According to DFT-r2SCAN, PrZrO2N (space group #14) has a volume of 13.9 Å3/atom.